Simulation summary

At the r2SCAN+rVV10 level, the reaction Al(CH3)3(g) → Al(CH3)2* + CH3* (dissociative adsorption; Al(CH3)2 goes to the Ga atom and CH3 to the As atom) at two top atoms that face each other across a trough (bare Ga and bare As) on clean GaAs(110) surface (A = 1.35 nm² per surface cell) shows a R(Al-Ga) in the transition-state geometry, new bond of 2.52 Å, a R(C-As) in the transition-state geometry, new bond of 2.40 Å, a d(Al–C) at the TS (bond cleaved) of 3.19 Å and a lower bound on the imaginary mode frequency at the first-order saddle point of 395 cm-1.